DFT results

## surface-hydroxylated m-ZrO₂(-111) (4.5 OH_br/nm²), surface O atom (bonded to 3 Zr, and to Zr of the adsorbate; 1.1 Å below the adsorbate-free surface's top heavy atom) beside the adsorbed product of the step O-H* + ZrBr4 → O-ZrBr3* + HBr, at a coverage of 0.75/nm²
r²SCAN+rVV10 results
remark: the product may have lower forms
shortest O–Zr bond length: 2.16 angstrom
longest O–Zr bond: 2.35 angstrom
d(O–Zr_ads): 2.12 angstrom

## encounter complex of ZrCl₄ and (CH₃)₂NNH₂ in the gas-phase protolysis yielding Zr(CH₃N(CH₃)NH)Cl₃ and HCl, spin multiplicity 1
PBE0-D3(BJ)//ωB97X-D3(BJ) results
remark: not checked against measurements
enthalpy relative to the separated reactants at 298 K: -103.2 kJ/mol